DFT results

At the PBEsol level, ZnNiAs (F-43m, cubic) shows a bulk elastic modulus of 127 GPa.